formula & system & functional & result \\
\hline
the first transition state in the aqueous cleavage of the Si-Ge bond of SiH(GeH3)(OH)-GeH3 (a cluster model of SiGe) by HF2⁻ with NH4⁺ & 3 further explicit waters, etchant at 1 mol/L, its parts already together, associative path; at this point: Si-F forms & ωB97M-V/SMD//B3LYP-D4 & Wiberg bond order between the central Si and the leaving Ge 0.95; partial charge on the central Si from IAO population analysis 0.78 e; IAO charge on the leaving Ge 0.20 e; WBI(Si–F, forming) 0.14 \\
the first transition state in the aqueous cleavage of the Si-Ge bond of SiH2(OH)-GeH3 (a cluster model of SiGe) by water (helped by NH3) & 3 further explicit waters, etchant at 1 mol/L, associative path; at this point: Si-O forms and H transfer & ωB97M-V/SMD//B3LYP-D4 & Wiberg bond order between the central Si and the leaving Ge 0.93; partial charge on the central Si from IAO population analysis 0.91 e; IAO charge on the leaving Ge 0.13 e; WBI(Si–O, forming) 0.35 \\
second intermediate in the aqueous cleavage of the Si-Ge bond of SiH2-Ge on an edge of a ten-atom cage cut from silicon and capped with H, as on a (100) face, with Si elsewhere (a cluster model of SiGe) by HF2⁻ & 3 further explicit waters, etchant at 1 mol/L, associative path; at this point: with the bond broken and a new group on the center & ωB97M-V/SMD//B3LYP-D4 & Wiberg bond order between the central Si and the leaving Ge 0.07; partial charge on the central Si from IAO population analysis 0.88 e; IAO charge on the leaving Ge -0.40 e; Wiberg bond index of the newly formed Si–F bond 0.55 \\
intermediate in the aqueous oxidation of the Si-Ge bond of Si(OH)$_3$-GeH$_3$ (a cluster model of SiGe) by H$_2$SO$_5$ & 3 further explicit waters, etchant at 1 mol/L, its parts already together, multistep oxidation; at this point: adduct & ωB97M-V/SMD//B3LYP-D4 & Wiberg bond order between the central Si and the leaving Ge 0.86; partial charge on the central Si from IAO population analysis 1.53 e; IAO charge on the leaving Ge 0.14 e \\
TS for Si-Ge bond breaking by H2O in the Si(GeH$_3$)(OH)$_2$-GeH$_3$ cluster model of SiGe, in water & no further explicit waters, etchant at 1 mol/L, direct path with no adduct; at this point: Si-O forms, Si-Ge breaks and H transfer & ωB97M-V/SMD//B3LYP-D4 & Wiberg bond order between the central Si and the leaving Ge 0.27; partial charge on the central Si from IAO population analysis 1.45 e; IAO charge on the leaving Ge -0.33 e; WBI(Si–O, forming) 0.47 \\